RhCo₃Ni₂Cu₆ intermetallic (I4/mmm) by HSE06 -> electronic density of states near the Fermi level (within about 0.4 eV) 0.246 states/eV per atom, spin polarisation of the electronic states near the Fermi level -3.60 %, maximum local spin moment 2.547 μB
IrO₃ (iridium oxide) (R3̄c) by r²SCAN -> electronic density of states near the Fermi level (within about 0.4 eV) 0.532 states/eV per atom
W₄SO₇ (R3) by PBEsol -> electronic density of states near the Fermi level (within about 0.4 eV) 0.489 states/eV per atom
Mo₂CoPtAl₈ intermetallic (R3), -1.5% biaxial strain in the (10-10) plane by r²SCAN -> electronic density of states near the Fermi level (within about 0.4 eV) 0.323 states/eV per atom, strain energy E_s 6.423 meV/atom, average in-plane stress (tensile positive) -4.720 GPa
NbW₃S₇Se (P3m1), +1.5% biaxial strain in the (0001) plane, other dimensions held by rev-vdW-DF2 -> electronic density of states near the Fermi level (within about 0.4 eV) 0.215 states/eV per atom, strain energy E_s 6.315 meV/atom, average in-plane stress (tensile positive) 3.817 GPa
TaW₂ReS₈ (tantalum tungsten rhenium sulfide) (Cm), +1% uniaxial strain along [001] by r2SCAN+D3(BJ) -> electronic density of states near the Fermi level (within about 0.4 eV) 0.330 states/eV per atom, strain energy E_s 1.154 meV/atom, axial stress under uniaxial loading (tensile positive) 2.023 GPa
Y₈Se₃ (yttrium selenide) (R3̄m) by r²SCAN -> electronic density of states near the Fermi level (within about 0.4 eV) 1.037 states/eV per atom
Fe₃MnNi₁₂ intermetallic (P4/mmm) by r2SCAN+rVV10 -> electronic density of states near the Fermi level (within about 0.4 eV) 0.549 states/eV per atom, spin polarisation of the electronic states near the Fermi level -45.56 %, maximum local spin moment 3.633 μB
C26H12Br4GaS14 (P21/m), +1.6% biaxial strain in the (001) plane by r²SCAN -> electronic density of states near the Fermi level (within about 0.4 eV) 0.059 states/eV per atom
Fe₃CoPtNi₇ intermetallic (Pmmm), +1% biaxial strain in the (001) plane, other dimensions held by HSE06 -> electronic density of states near the Fermi level (within about 0.4 eV) 0.202 states/eV per atom, spin polarisation of the electronic states near the Fermi level -5.21 %, maximum local spin moment 3.538 μB, strain energy E_s 2.907 meV/atom, average in-plane stress (tensile positive) 3.826 GPa
Co₂PtNi₂Al₅ intermetallic (P4mm), P4mm order with 27% unlike pairs by PBEsol -> electronic density of states near the Fermi level (within about 0.4 eV) 0.494 states/eV per atom, energy relative to the P4mm ordering with 9% unlike pairs 1.999 meV/atom
V₁₂Cu₃Ni intermetallic (I4/mmm) by PBEsol -> electronic density of states near the Fermi level (within about 0.4 eV) 1.066 states/eV per atom
FeCoPd₄Ni₁₀ intermetallic (C2/m), +0.5% uniaxial strain along [010] by HSE06 -> electronic density of states near the Fermi level (within about 0.4 eV) 0.323 states/eV per atom, spin polarisation of the electronic states near the Fermi level -34.67 %, maximum local spin moment 3.404 μB
NbGeSi₂O₈ (Pm) by mTASK -> electronic density of states near the Fermi level (within about 0.4 eV) 0.090 states/eV per atom
Fe₃Co₂Pt₆Ni intermetallic (Amm2) by PBEsol -> electronic density of states near the Fermi level (within about 0.4 eV) 1.017 states/eV per atom, spin polarisation of the electronic states near the Fermi level -41.18 %, maximum local spin moment 2.950 μB
Sr4In2Zn6Sn3Ge5 (Fmm2), -0.75% biaxial strain in the (001) plane by HSE06 (remark: doubtful) -> electronic density of states near the Fermi level (within about 0.4 eV) 0.150 states/eV per atom
AgC₂Se₂O₆F₆ (P1̄), on the lattice of AgC2S2O6F6 by r2SCAN+D3(BJ) -> electronic density of states near the Fermi level (within about 0.4 eV) 0.157 states/eV per atom
Au₁₂In₃Sn intermetallic (P4/mmm) by vdW-DF2 -> electronic density of states near the Fermi level (within about 0.4 eV) 0.348 states/eV per atom
VSe₂ (vanadium selenide) (P3̄m1), no spin by MS-PBEl -> electronic density of states near the Fermi level (within about 0.4 eV) 0.631 states/eV per atom
ordered TiW₀.₅Mo₀.₅Co₄ (P3m1) by optPBE-vdW -> electronic density of states near the Fermi level (within about 0.4 eV) 1.495 states/eV per atom, spin polarisation of the electronic states near the Fermi level -17.93 %, maximum local spin moment 1.040 μB
W5Si3 (I4/mcm), +0.8% biaxial strain in the (110) plane by MS-B86bl -> electronic density of states near the Fermi level (within about 0.4 eV) 0.575 states/eV per atom
orthorhombic BiNiO3 (Pnma) by r²SCAN (remark: doubtful: a missing or small moment may come from starting with too little spin, or none) -> electronic density of states near the Fermi level (within about 0.4 eV) 0.389 states/eV per atom
Ti₄CoNiAl₅ intermetallic (Pm), -3% biaxial strain in the (010) plane by r²SCAN -> electronic density of states near the Fermi level (within about 0.4 eV) 0.536 states/eV per atom, strain energy E_s 22.73 meV/atom, average in-plane stress (tensile positive) -8.059 GPa
NbPt4Se8Te2 (P3m1) by r2SCAN+rVV10 -> electronic density of states near the Fermi level (within about 0.4 eV) 0.310 states/eV per atom
ordered Ti₃Te₀.₅S₀.₅ (Amm2), Amm2 order with 0% unlike pairs by LDA -> electronic density of states near the Fermi level (within about 0.4 eV) 0.939 states/eV per atom
HfTe₅ (hafnium telluride) (Cmcm), on the lattice of CrTe5 by r2SCAN+rVV10 -> electronic density of states near the Fermi level (within about 0.4 eV) 0.149 states/eV per atom, Hill shear modulus 17.68 GPa, VRH Young's modulus 45.54 GPa, Poisson's ratio (Voigt–Reuss–Hill average) 0.288
ordered SrNiSn₀.₅Si₁.₅ (Cm), +1.5% uniaxial strain along [100], other dimensions held by HISS -> electronic density of states near the Fermi level (within about 0.4 eV) 0.295 states/eV per atom, strain energy E_s 1.832 meV/atom, axial stress under uniaxial loading (tensile positive) 1.991 GPa
Ir₈Ni₃ intermetallic (C2/m), +1.5% uniaxial strain along [001], other dimensions held by PBEsol -> electronic density of states near the Fermi level (within about 0.4 eV) 1.213 states/eV per atom, strain energy E_s 4.611 meV/atom, axial stress under uniaxial loading (tensile positive) 7.487 GPa
Si₂CGe (Cmm2), +1% uniaxial strain along [001] by LDA -> electronic density of states near the Fermi level (within about 0.4 eV) 0.058 states/eV per atom
SnGe5 (P21/m), +1.5% biaxial strain in the (001) plane by PBEsol -> electronic density of states near the Fermi level (within about 0.4 eV) 0.077 states/eV per atom, strain energy E_s 4.377 meV/atom, average in-plane stress (tensile positive) 1.966 GPa
MnN₂Se₂ (C2/m), spins parallel by LDA -> electronic density of states near the Fermi level (within about 0.4 eV) 0.286 states/eV per atom, spin polarisation of the electronic states near the Fermi level -36.81 %, maximum local spin moment 2.626 μB
Sr₃In₂O₄Te₂ (R3̄m), at 6 GPa by HSE06+D3(BJ) (remark: doubtful: it relaxed to a cell whose proportions differ from the given one's by over 8%) -> electronic density of states near the Fermi level (within about 0.4 eV) 0.167 states/eV per atom